pristine RuAl (110) facet, surface Ru atom (bonded to 6 Al and 4 Ru, and to C and Al of the adsorbate; 0.1 Å above the adsorbate-free surface's top heavy atom) beside reacted AlMe2(OiPr) (split into C4H10AlO (on Al and Ru) and CH3 (on Ru)), coverage 1.00 per nm² by r2SCAN ΔSCF on r2SCAN+rVV10 geometries (remark: its lab check passed, but had no case like this; other products may be lower) -> core-level Ru 3d5/2 binding-energy shift (relative to the substrate's own line) 0.22 eV, initial-state part of the Ru 3d5/2 shift (relative to the substrate's own line) 0.21 eV, final-state (screening) part of the Ru 3d5/2 shift (relative to the substrate's own line) 0.01 eV